{"formula": "SnPbBr4", "sg": "P2/m", "case": "[010]–[001] shear strain: +3.6%", "xc": "SCAN", "electron band mass [m0]": 0.41}
{"formula": "GeSc4Te7", "sg": "P-3m1", "xc": "DFT-PBEsol", "electron band mass [m0]": 0.58}